YCuMo2O8 (space group #2)
functional: DFT-r2SCAN
transverse speed of sound in a polycrystal: 2.972 km/s
elastic Debye temperature: 423.0 K